First-principles data

- Ta<sub>4</sub>Rh (space group I4/m, tetragonal), +3% biaxial strain in the (001) plane: BEEF-vdW electronic density of states near the Fermi level (within about 0.2 eV) 0.903 states/eV per atom
- MnAl<sub>12</sub> (space group Im-3, cubic), +1.5% biaxial strain in the (001) plane, other dimensions held: LDA calculated bandgap 0.0 eV
- Sr<sub>2</sub>Ca<sub>2</sub>Sb<sub>2</sub>Se (space group I4/mmm, tetragonal): PBEsol ΔH<sub>f</sub> -1.2 eV/atom
- FePSe (space group Immm, orthorhombic): HSE06 net spin moment 0.9 Bohr magnetons per atom
- Mo<sub>4</sub>Co<sub>4</sub>SiGe<sub>3</sub> (space group P-43m, cubic): r²SCAN (remark: doubtful: it includes the strain energy of another functional's geometry) ΔH<sub>f</sub> 0.0 eV/atom
- delafossite CuAlO<sub>2</sub> (space group R-3m, rhombohedral), +1% uniaxial strain along [0001]: HSE06 mean transverse normal strain -0.213 %
- Nb2W3TiC6 (space group P4mm): PET-OMat-S (machine-learned potential) lowest zone-centre optic mode frequency (negative when imaginary) 71.85 cm-1
- TiMo<sub>3</sub>S<sub>2</sub>Te<sub>6</sub> (space group P3m1, trigonal), at 3 GPa: r2SCAN+rVV10 electronic density of states near the Fermi level (within about 0.4 eV) 0.288 states/eV per atom